Computed values

When intermetallic LaRh3In4 (space group Im-3m) is calculated with PBEsol (remark: doubtful: the cell and its end members may not have kept one structure), the mixing enthalpy with respect to Pm-3m RhIn and Pm-3m LaIn is 515.8 meV/atom.